{"compound": "Ba2SiS4", "space_group": "Pnma", "method": "G₀W₀@r2SCAN (with r2SCAN's spin-orbit coupling added)", "theoretical min. direct gap (G0W0, incl. SOC) [eV]": 4.90, "theoretical G0W0+SOC direct–fundamental gap difference [eV]": 0.00}
{"compound": "Cd2Si2As3P", "space_group": "C2", "method": "G₀W₀@r2SCAN (with r2SCAN's spin-orbit coupling added)", "theoretical min. direct gap (G0W0, incl. SOC) [eV]": 1.86, "theoretical G0W0+SOC direct–fundamental gap difference [eV]": 0.00}
{"compound": "Mg2Sn3O8", "space_group": "P63mc", "method": "G₀W₀@r2SCAN (with r2SCAN's spin-orbit coupling added)", "theoretical min. direct gap (G0W0, incl. SOC) [eV]": 4.70, "theoretical G0W0+SOC direct–fundamental gap difference [eV]": 0.00}
{"compound": "Ca6GaN5", "space_group": "P63/mcm", "method": "G₀W₀@r2SCAN (with r2SCAN's spin-orbit coupling added)", "theoretical min. direct gap (G0W0, incl. SOC) [eV]": 2.00, "theoretical G0W0+SOC direct–fundamental gap difference [eV]": 0.26}
{"compound": "CdSnAsP", "space_group": "I212121", "method": "G₀W₀@r2SCAN (with r2SCAN's spin-orbit coupling added)", "theoretical min. direct gap (G0W0, incl. SOC) [eV]": 0.63, "theoretical G0W0+SOC direct–fundamental gap difference [eV]": 0.00}
{"compound": "HgRe2O8", "space_group": "P-3m1", "method": "G₀W₀@r2SCAN (with r2SCAN's spin-orbit coupling added)", "theoretical min. direct gap (G0W0, incl. SOC) [eV]": 5.75, "theoretical G0W0+SOC direct–fundamental gap difference [eV]": 0.28}
{"compound": "SrAlTaO5", "space_group": "C2/c", "method": "G₀W₀@r2SCAN (with r2SCAN's spin-orbit coupling added)", "theoretical min. direct gap (G0W0, incl. SOC) [eV]": 6.37, "theoretical G0W0+SOC direct–fundamental gap difference [eV]": 0.12}
{"compound": "tetragonal double perovskite Sr2GaSbO6", "method": "G₀W₀@r2SCAN (with r2SCAN's spin-orbit coupling added)", "theoretical min. direct gap (G0W0, incl. SOC) [eV]": 3.85, "theoretical G0W0+SOC direct–fundamental gap difference [eV]": 0.00}
{"compound": "MgZn2S3", "space_group": "Cmc21", "method": "G₀W₀@r2SCAN (with r2SCAN's spin-orbit coupling added)", "theoretical min. direct gap (G0W0, incl. SOC) [eV]": 4.32, "theoretical G0W0+SOC direct–fundamental gap difference [eV]": 0.00}
{"compound": "Ca2Zr3O8", "space_group": "C2/m", "method": "G₀W₀@r2SCAN (with r2SCAN's spin-orbit coupling added)", "theoretical min. direct gap (G0W0, incl. SOC) [eV]": 6.25, "theoretical G0W0+SOC direct–fundamental gap difference [eV]": 0.10}
{"compound": "BeIn2Se4", "space_group": "I-4", "method": "G₀W₀@r2SCAN (with r2SCAN's spin-orbit coupling added)", "theoretical min. direct gap (G0W0, incl. SOC) [eV]": 2.46, "theoretical G0W0+SOC direct–fundamental gap difference [eV]": 0.00}
{"compound": "ordered Cd0.75Zn0.25Te", "space_group": "P-43m", "method": "G₀W₀@r2SCAN (with r2SCAN's spin-orbit coupling added)", "theoretical min. direct gap (G0W0, incl. SOC) [eV]": 1.63, "theoretical G0W0+SOC direct–fundamental gap difference [eV]": 0.00}
{"compound": "NbON", "space_group": "I41md", "method": "G₀W₀@r2SCAN (with r2SCAN's spin-orbit coupling added)", "theoretical min. direct gap (G0W0, incl. SOC) [eV]": 2.37, "theoretical G0W0+SOC direct–fundamental gap difference [eV]": 0.39}
{"compound": "AlSiCN", "space_group": "Pmc21", "method": "G₀W₀@r2SCAN", "theoretical min. direct gap (G0W0, incl. SOC) [eV]": 3.64, "theoretical G0W0+SOC direct–fundamental gap difference [eV]": 0.28}
{"compound": "SrMg2N2", "space_group": "P-3m1", "method": "G₀W₀@r2SCAN (with r2SCAN's spin-orbit coupling added)", "theoretical min. direct gap (G0W0, incl. SOC) [eV]": 3.35, "theoretical G0W0+SOC direct–fundamental gap difference [eV]": 0.00}
{"compound": "LaAl3O6", "space_group": "C2/c", "method": "G₀W₀@r2SCAN (with r2SCAN's spin-orbit coupling added)", "theoretical min. direct gap (G0W0, incl. SOC) [eV]": 6.97, "theoretical G0W0+SOC direct–fundamental gap difference [eV]": 0.09}
{"compound": "MgZn2Te3", "space_group": "Cc", "method": "G₀W₀@r2SCAN (with r2SCAN's spin-orbit coupling added)", "theoretical min. direct gap (G0W0, incl. SOC) [eV]": 2.75, "theoretical G0W0+SOC direct–fundamental gap difference [eV]": 0.00}
{"compound": "monoclinic gallium(III) selenide", "method": "G₀W₀@r2SCAN (with r2SCAN's spin-orbit coupling added)", "theoretical min. direct gap (G0W0, incl. SOC) [eV]": 2.43, "theoretical G0W0+SOC direct–fundamental gap difference [eV]": 0.00}
{"compound": "sodium tungstate (Na2WO4)", "space_group": "Fd-3m", "method": "G₀W₀@r2SCAN (with r2SCAN's spin-orbit coupling added)", "theoretical min. direct gap (G0W0, incl. SOC) [eV]": 7.90, "theoretical G0W0+SOC direct–fundamental gap difference [eV]": 0.00}
{"compound": "ZnGa2GeN4", "space_group": "I-42m", "method": "G₀W₀@r2SCAN (with r2SCAN's spin-orbit coupling added)", "theoretical min. direct gap (G0W0, incl. SOC) [eV]": 3.24, "theoretical G0W0+SOC direct–fundamental gap difference [eV]": 0.00}
{"compound": "Ag2HgI2", "space_group": "R-3m", "method": "G₀W₀@r2SCAN (with r2SCAN's spin-orbit coupling added)", "theoretical min. direct gap (G0W0, incl. SOC) [eV]": 2.38, "theoretical G0W0+SOC direct–fundamental gap difference [eV]": 0.03}
{"compound": "Ga2GeSe", "space_group": "I-42d", "method": "G₀W₀@r2SCAN (with r2SCAN's spin-orbit coupling added)", "theoretical min. direct gap (G0W0, incl. SOC) [eV]": 1.23, "theoretical G0W0+SOC direct–fundamental gap difference [eV]": 0.00}
{"compound": "Ag3Ge5P6", "space_group": "I-43m", "method": "G₀W₀@r2SCAN (with r2SCAN's spin-orbit coupling added)", "theoretical min. direct gap (G0W0, incl. SOC) [eV]": 0.92, "theoretical G0W0+SOC direct–fundamental gap difference [eV]": 0.03}